TaW2CN2 [P3m1], at 2 GPa by r2SCAN meta-GGA => lattice constant a 3.077 Å, lattice constant c 18.20 Å, density 13.10 g/cm³, mean distance to the nearest neighbour 1.963 Å, mean distance from the Ta site to its 4 nearest neighbours 2.059 Å
B₆N₅P [Cm, #8], under biaxial strain of +2.4% in the (001) plane by GLLB-SC => hole mass (harmonic mean over directions) 0.387 m_e
WMo3 [P2/m], +3% biaxial strain in the (001) plane by GGA-PBEsol => longest distance from W to its first shell of neighbours 2.802 Å, strain normal to the (001) plane -2.492 %
Fe2Pt3 [R-3m], spins ferromagnetic by PW91 => density of states within about 0.4 eV of the Fermi level 1.084 states/eV per atom, spin polarisation near the Fermi level -13.60 %, largest spin moment on one atom 2.558 μB
BiSb3Se3Te3, sheet, +1% uniaxial strain in its plane, at right angles to a shortest lattice vector by HSE06@PBE => calculated band gap 1.21 eV
ordered Si₀.₅Ge₀.₅ [Pmna, #53], under biaxial strain of -1% in the (001) plane by GGA-PBEsol => volume 21.2 Å³/atom
C₉Ge₅SiSn₃ [P31m, #157], under biaxial strain of +2% in the (0001) plane by GLLB-SC => hole mass (harmonic mean over directions) 0.354 m_e
Ge₉Pb₃Sn₄ [P3m1, #156] by GGA-PBEsol => formation energy 0.19 eV/atom
intermetallic Mo₆TiPt [Pm3̄, #200] by r2SCAN meta-GGA (remark: doubtful) => density of states within about 0.2 eV of the Fermi level 0.461 states/eV per atom
ruthenium iron telluride RuFeTe₄ [P2/m, #10] by MACE-MPA-0 (machine-learned potential) => bulk modulus 92 GPa
Co2Ni3Si10 [R-3m] by MACE-MPA-0 (machine-learned potential) => shear modulus (Hill average) 60.20 GPa, Young's modulus (Hill average) 162.4 GPa, elastic constant C11 272.0 GPa, elastic constant C12 139.3 GPa, elastic constant C13 125.5 GPa, elastic constant C33 284.3 GPa
scandium niobium silicide ScNbSi₂ [Pmc2₁, #26] by GGA-PBE => density of states within about 0.2 eV of the Fermi level 0.266 states/eV per atom
ordered SrZr₀.₅Ti₀.₅O₃ [P4/mmm, #123] by GGA-PBEsol => lattice constant a 4.031 Å, lattice constant c 7.994 Å, density 5.245 g/cm³, mean distance to the nearest neighbour 2.131 Å
Sn4S2SeTe [Pm] by r2SCAN meta-GGA => calculated band gap 0.65 eV
ordered Hf₀.₅Zr₀.₅O₂ [Cmmm, #65], applied [100]–[010] shear of +4.5% by GGA-PBE => calculated band gap 3.60 eV
platinum selenide PtSe [P4₂/mmc, #131], in the PtS lattice by r2SCAN meta-GGA (remark: without LO-TO splitting) => highest zone-center phonon 365 cm-1
PdNi2 [Immm] by GGA-PBE => magnetic moment 0.60 μB/atom
GeO₂Pb, 2D form by GGA-PBE => lattice constant a 5.097 Å, lattice constant b 5.262 Å, mean distance to the nearest neighbour 2.002 Å, height between the outermost atoms 2.721 Å
AsGa₆P₅ [P3m1, #156], applied [0001]–[11̄00] shear of +2.25% by r2SCAN meta-GGA => lowest optical phonon at the zone centre (negative if imaginary) 47.55 cm⁻¹, mean electronic relative permittivity 9.462, long-wavelength refractive index (mean over directions) 3.076
hafnium molybdenum sulfide HfMoS₄ [Pm, #6] by PBE+D3(BJ) => density 5.933 g/cm³, mean distance to the nearest neighbour 2.444 Å, lattice constant a 5.833 Å, lattice constant b 3.301 Å, lattice constant c 6.156 Å, β of the conventional cell 108.0 °
intermetallic WIrCoAl [P4mm, #99], in the TiIrCoAl lattice by GGA-PBEsol => resistivity times mean free path, ρλ (in the basal plane) 7.265 10⁻¹⁶ Ω m², resistivity times mean free path, ρλ (along c) 23.76 10⁻¹⁶ Ω m²
Ba2ZrPbO6 [P4/mmm] by SevenNet-l3i5 (machine-learned potential) => lowest optical phonon at the zone centre (negative if imaginary) -46.27 cm⁻¹
MoNbSe₃Te, 2D form by GGA-PBEsol => mean distance to the nearest neighbour 2.567 Å, height between the outermost atoms 3.540 Å, lattice constant a 3.405 Å, lattice constant b 5.893 Å, mean distance from the Nb site to its 6 nearest neighbours 2.603 Å
ordered Sn₀.₅Ge₀.₅O₂ [P2₁/c, #14], under biaxial strain of +1.6% in the (001) plane by GGA-PBEsol => longest distance from Ge to its first shell of neighbours 2.006 Å, strain normal to the (001) plane -1.179 %